Simulation summary

* Li9Si2Ge (Immm): LDA E_f -0.3 eV/atom
* MoRu12V3 (#44): PBEsol avg. distance from Mo to its 12 NNs 2.677 angstrom